Computed values

[LDA (VWN)] PdPtSi2 in R3m: electronic DOS in a window of about ±0.2 eV centered on the Fermi energy = 0.472 states/eV per atom, average v_F = 4.405 10⁵ m/s